Calculated properties

Within LC-ωPBE-D3(BJ)/SMD//B3LYP-D4, H2SO4 attack on an In(OH)2(H2O)-PH2 cluster representing InP with In–P bond rupture in aqueous medium (route starting with metal binding of the new group, in 1 M pre-associated etchant with 3 extra explicit solvent waters) (remark: this method missed its lab check; includes the metal's uptake of water; the metal may hold too few waters) is found to have a Gibbs energy of the product complex relative to the separated reactants (25 °C) of -74.7 kJ/mol. The reaction [CH3S]* + HfCp(NMe2)3 → NMe2* + [CH3S]Hf(C5H5)(NMe2)2 (HfCp(NMe2)3 = (cyclopentadienyl)tris(dimethylamido)hafnium) at a full inhibitor layer of methanethiol (bound by MeSH + OH* → CH3S* + H2O; 3.3 per nm²), less one molecule per cell, on OH-terminated amorphous HfO2 (6.7 OH nm⁻²) (slab cell with a surface area of 1.19 nm²) was studied in optB88-vdW//r2SCAN+rVV10 (remark: not checked against measurements; one patch of a glass that a learned potential made), where its transition-state energy (relative to the separated reactants) equals -0.26 eV, its activation barrier (from the adsorbed state) equals 1.19 eV, its reaction energy (from the separated reactants to the adsorbed products) equals -1.05 eV and its reaction energy (from the separated reactants to the separated products) equals 0.19 eV. The reaction O-Hf(C5H5)(NMe2)2* + H2O2 → O-Hf(C5H5)(NMe2)(OOH)* + HNMe2 (co-reactant's ligand exchange; following O-H* + HfCp(NMe2)3 → O-Hf(C5H5)(NMe2)2* + HNMe2; the grafted Hf is bonded to one O of the surface) on α-cristobalite SiO2(101) with single silanols (one OH per surface Si) at 4.9 per nm² (lateral cell area of 1.63 nm²) was studied in r2SCAN+rVV10, where its zero-point correction to the activation barrier (from the adsorbed state) equals -0.05 eV, its zero-point correction to the transition-state energy (relative to the separated reactants) equals 0.04 eV, its zero-point correction to the adsorption energy before reaction equals 0.10 eV and its zero-point correction to the reaction energy (from the separated reactants to the separated products) equals 0.05 eV. Within optB88-vdW//r2SCAN+rVV10, the reaction Mo(CO)6 → Mo(CO)5* + CO at a full inhibitor layer of ethanol (bound by EtOH + OH* → C2H5O* + H2O; 5.4 per nm²), less one molecule per cell, on OH-terminated amorphous Al2O3 (7.2 OH nm⁻²) (slab cell with a surface area of 1.11 nm²) (remark: not checked against measurements; an unconfirmed saddle; one patch of a glass that a learned potential made; the slab has a lower form) is found to have a transition-state energy (relative to the separated reactants) of 2.18 eV and an activation barrier (from the adsorbed state) of 3.12 eV. Within r2SCAN meta-GGA, Zn hopping between interstitial positions in 3C-carborundum (F-43m) (path: the lowest for long-range travel, charge +2) (remark: not checked against measurements) is found to have a migration barrier at a hydrostatic volume change of -1.5% of 1.858 eV, a migration barrier at a hydrostatic volume change of +1.5% of 1.805 eV, a migration barrier at -2% biaxial strain in the (001) plane in the most favourable orientation of 1.868 eV, a migration barrier at +2% biaxial strain in the (001) plane in the most favourable orientation of 1.771 eV, a migration barrier at -1% strain under uniaxial stress along [110] in the most favourable orientation of 1.799 eV and a migration barrier at +1% strain under uniaxial stress along [110] in the most favourable orientation of 1.778 eV. Within ωB97M-V//ωB97X-D3(BJ), gaseous OsS3⁻ (doublet, anion of: osmium trisulfide) is found to have an electronic energy of the quartet relative to the doublet of 0.55 eV. Within rev-vdW-DF2, substitutional I at a top-layer Si site of the Si-terminated NbSi2(10-12) surface (I displaced from the lattice site after relaxation) (remark: this method missed its lab check on pure metals) is found to have a substitution energy (I taken from gaseous HI minus ½ H2, Si returned to solid Si) of -1.27 eV and a segregation energy (from the like site 4.1 Å deep, negative if this site is favored) of -4.17 eV. Within r2SCAN ΔSCF on r2SCAN+rVV10 geometries, a C atom (bonded to 3 H and C) of intact adsorbed butanal on adsorbate-free Ru(0001) (adsorbed at a surface density of 0.99 × 10¹⁴ per cm²) (remark: not checked against measurements; the hole is probably overscreened in this small cell; a charge-transfer final state, so the main line may lie higher) is found to have a core-level C 1s binding-energy shift (relative to C bonded to 3 H and C in gaseous butanal, after adding the adsorbate-free surface's work function) of -0.81 eV and a final-state (screening) part of the C 1s shift (relative to C bonded to 3 H and C in gaseous butanal, after adding the adsorbate-free surface's work function) of -1.72 eV. Within rev-vdW-DF2, the reaction CH2C(CH2)OH* → CH2C(CH2)O* + H* on Ir(111) (remark: not checked against measurements) is found to have a reaction energy (each species adsorbed separately) of -0.40 eV. Rh(CH2CHCH2)(CO)2 + N2H4 → Rh(NH2NH)(CO)2 + CH3CHCH2 (gas-phase protonolysis) was studied in PW6B95-D3(BJ)//ωB97X-D3(BJ) (remark: the same calculation in ωB97M-V missed its lab check on activation energies), where its activation enthalpy at 298 K (from separated reactants, singlet path) equals 74.9 kJ/mol. Mg adatom on a free-standing 1T-SnS2 monolayer containing a single top-layer S vacancy (activated state for permeation through the membrane) was studied in r2SCAN+rVV10, where its height above the sheet's mid-plane equals 2.10 Å, its Bader charge of Mg equals 1.56 e, its Hirshfeld moment of Mg equals 0.02 μB, its net spin moment equals 0 μB, its shortest Mg-S distance equals 2.45 Å and its shortest Mg-Sn distance equals 2.84 Å. Within DFT (PBEsol), perovskite SrHfO3:Ga,Ta (1 Ga_Hf + 1 Ta_Hf per 8 f.u.) (lowest-energy configuration found, zero stress, space group P-1, pseudocubic axes with a ≤ b ≤ c) (remark: the same calculation in PBEsol on the r2SCAN+rVV10 structure missed its lab check) is found to have an optical permittivity along a of 4.50, an optical permittivity along b of 4.51 and an optical permittivity along c of 4.49. the electron-induced heterolysis Ge(NH2)3 → Ge(NH2)2⁺ + NH2⁻ in the gas phase was studied in PBE0-D3(BJ)//ωB97X-D3(BJ) (remark: not checked against measurements), where its thermochemical threshold energy at 0 K equals 9.50 eV. the gas-phase dissociation Ti(NMe2)2(OH)⁺ → Ti(NMe2)2⁺ + OH was studied in ωB97M-V//ωB97X-D3(BJ) (remark: not checked against measurements), where its dissociation energy at 0 K equals 4.82 eV. Within transition-state theory on optB88-vdW//r2SCAN+rVV10 (no better than guessing on published processes), the initial uptake of isopropoxodimethylaluminium after the inhibitor (dimethylamino)trimethylsilane (100 Pa; a layer with a one-molecule gap in each cell wherever it stays) on bare Ru(0001) versus amorphous Al2O3 with 7.2 OH per nm² (precursor at 10 Pa) (remark: r2SCAN+rVV10 missed its lab check on sticking probabilities; first steps on ideal surfaces, not a film's selectivity; one patch of a glass that a learned potential made; the slab has a lower form; this approach missed its lab check on selectivity; uptake on Ru(0001) may be too high) is found to have a log10 of the uptake rate on Ru(0001) over that on Al2O3 (150 °C) of 0.0. gaseous SiOI⁺ (singlet, cation of: iodooxosilicon) was studied in ωB97X-D3(BJ), where its Hirshfeld charge on the Si atom equals 0.82 e, its Hirshfeld charge on the O atom equals -0.28 e and its Hirshfeld charge on the I atom equals 0.46 e.